Computed values

rhombohedral Sc₃VO₆ (#148); r²SCAN+U; E_f -3.59 eV per atom
cubic Fe₃AuN (#221); DFT-r2SCAN; E_f -0.08 eV per atom
triclinic PtIn₈(PF₆)₇F₆ (#1); DFT-r2SCAN; E_f -2.51 eV per atom
orthorhombic Li₃Ag₇Sn₂ (#69); DFT-r2SCAN; E_f -0.17 eV per atom
Ru3Te8 (R-3); DFT-r2SCAN; E_f -0.23 eV per atom
trigonal LiZr₃Te₆ (#164); DFT-r2SCAN; E_f -1.09 eV per atom
orthorhombic GeRu₃O₈ (#71); DFT-PBEsol; E_f -1.22 eV per atom
triclinic Hf₈Ti₁₅RuO₄₈ (#1); DFT-r2SCAN; E_f -3.35 eV per atom